compound & space group & method & remark & formation enthalpy [eV per atom] \\
\hline
Ca₃LaCd₄Si₄ & C2/m & MACE-MPA-0 (machine-learned potential) & doubtful: it relaxed to a cell whose proportions differ from the given one's by over 8% & -0.37 \\
MnZnTe₂ & P4̄m2 & r²SCAN+rVV10 & - & -0.49 \\